Simulation summary

[DFT (PBEsol)] Al3Si6N11 (P4bm, tetragonal) (remark: doubtful): CBM effective mass = 0.38 m₀
[DFT (PBE)] Na2BiVO6 (R3, rhombohedral), keeping the Na2BiNbO6 lattice: CBM effective mass = 1.40 m₀
[DFT (PBEsol)] Sn2ScTaO6 (P4/mmm, tetragonal): CBM effective mass = 0.24 m₀
[DFT-LDA] MgTiO3 (P4mm, tetragonal) (remark: doubtful): CBM effective mass = 0.86 m₀
[DFT (PBEsol)] W2Se3O, sheet: CBM effective mass = 0.76 m₀
[DFT (PBE)] KSn3P3 (Pnma, orthorhombic), uniaxial strain ε = -3.6% along [010] (remark: doubtful): CBM effective mass = 0.35 m₀
[vdW-DF-cx] calcite-type ScBO3, [0001], [1-100] shear strain component = +1.2% (remark: doubtful): CBM effective mass = 1.39 m₀
[PBE+D3(BJ)] alpha-quartz SiO2 (P3_221, trigonal), at p = 5 GPa: CBM effective mass = 0.48 m₀; vs expt.: SiO2 (amorphous): electron mass = 0.5 m_e (film, tunnelling effective mass, thermally grown thin oxide, Fowler-Nordheim tunnelling)
[DFT (PBE)] Ag2SnF6 (P-31m, trigonal): CBM effective mass = 0.47 m₀
[GFN1-xTB (tight binding)] Mo2SSe3 (Pmn2_1, orthorhombic), (001)-plane biaxial strain: -1.6% (remark: doubtful: it relaxed to a cell whose proportions differ from the given one's by over 8%): CBM effective mass = 0.97 m₀
[r2SCAN+rVV10+SOC] SnZnS2 (P-6m2, hexagonal): CBM effective mass = 0.77 m₀
[DFT (PBEsol)] InAlB2N4 (R3m): CBM effective mass = 0.40 m₀
[GFN1-xTB (tight binding)] HfSi4C5 (P3m1) (remark: doubtful): CBM effective mass = 7.31 m₀
[PBE+D3(BJ)] Hf3TiS8 (P2/m, monoclinic), (001) biaxial strain, ε∥ = +1.5%, ε⊥ = 0 (remark: doubtful): CBM effective mass = 0.66 m₀
[DFT (PBE)] InSbSeTe2, nanosheet, keeping the BiSbSeTe2 lattice: CBM effective mass = 0.12 m₀
[RPBE] Li2TaSbO6 (R3, rhombohedral): CBM effective mass = 0.70 m₀